cadmium beryllium gallium sulfide Cd₃₁Be₇Ga₂S₄₀ [P1, #1], (111) face by DFT (r2SCAN) => γ_surf 0.56 J/m^2
(21-30) hexagonal rhenium diboride surface by DFT (r2SCAN) => γ_surf 3.77 J/m^2
(4-3-11) Be₁₂BC₇ surface [R-3, #148] by DFT (r2SCAN) => γ_surf 0.91 J/m^2
(11-20) Zr₆Sn₁₆TaMoO₄₈ surface [P-31m, #162] by DFT (r2SCAN) (remark: may be polar) => γ_surf 1.37 J/m^2